First-principles data

crystal & space group & theory & remark & ΔE$_f$ [eV per atom] \\
\hline
rhombohedral HfInTe$_2$ (hafnium indium telluride) & R$\bar{3}$m & HSE06 & doubtful: it includes the strain energy of another functional's geometry & -0.6 \\
triclinic Na$_2$YKI$_5$Br & P1 & PET-OMat-S (machine-learned potential) & - & -1.6 \\
monoclinic Ag$_2$Sb$_2$Se$_3$S$_3$ & Cm & BLYP & doubtful: it includes the strain energy of another functional's geometry & 0.0 \\
hexagonal Sc-Ir-Sn compound Sc$_3$Ir$_2$Sn$_3$ & P$\bar{6}$2m & PBEsol & - & -0.8 \\
monoclinic Ag$_2$Al$_2$SeS$_3$ & C2 & LDA & doubtful: it includes the strain energy of another functional's geometry & -0.7 \\
tetragonal Ti-In-Ga compound Ti$_3$InGa$_2$ & P4/mmm & LDA & - & -0.5 \\
tetragonal Cs$_2$MgI$_2$Br$_2$ & I4/mmm & PET-OMAD-S (machine-learned potential) & - & -1.7 \\
tetragonal Nb-Mo compound NbMo$_3$ & P4$_2$/mmc & PET-MAD-S 1.6 (machine-learned potential) & - & 0.1 \\